| Compound | Symmetry | System | Method | Result |
|---|---|---|---|---|
| CsMgH3 | R-3m | - | LDA | average volume per atom 15.3 Å^3/atom |
| orthorhombic Cs2AuAs | Cmcm | +0.75% biaxial strain in the (001) plane | r²SCAN | average volume per atom 37.3 Å^3/atom |
| orthorhombic LaGaAl | Amm2 | - | LAK | DOS within ~0.4 eV of E_F 0.512 states/eV per atom |
| tetragonal LaEr2In | P4/mmm | - | LDA (VWN) | calculated energy gap 0.00 eV |